formula  symmetry  theory  result  observed
CrSb3C8N8H20F24  P1  HSE06  calculated least direct gap 2.97 eV  -
Ca5Ge2N6  C2/c  HSE06  calculated least direct gap 3.40 eV; calculated band gap with spin-orbit coupling 3.24 eV  -
Ba4P3  Pbam  HSE06  calculated least direct gap 1.49 eV; calculated band gap with spin-orbit coupling 1.36 eV  -
K2MoF5  P212121  r2SCAN+U  calculated least direct gap 4.57 eV  -
CaPdF6  R-3  HSE06  calculated least direct gap 4.52 eV  -
Ca3MoO6  R3  HSE06  calculated least direct gap 4.18 eV  -
ordered Mg0.25Cd0.25Zn0.5Te  I-42m  HSE06  calculated least direct gap 2.16 eV  -
AgCdAlTe3  P-4  HSE06  calculated least direct gap 1.74 eV  -
tephroite (manganese orthosilicate)  -  HSE06  calculated least direct gap 3.78 eV; density 4.13 g/cm³; energy above competing phases -25 meV/atom  density 4.1545 g/cm³ (tephroite (olivine type), 298 K, X-ray density, X-ray diffraction)
SnTa2O6  C2/c  HSE06  calculated least direct gap 3.09 eV  -
hatchite (TlAgPbAs2S5)  -  HSE06  calculated least direct gap 2.34 eV  -
MgNiGeO4  Pnma  r2SCAN+U  calculated least direct gap 3.22 eV; calculated band gap with spin-orbit coupling 3.21 eV  -